Calculated properties

1. Ba6SrYb2Al6O18 (Pnnm): r²SCAN calculated E_gap 0.12 eV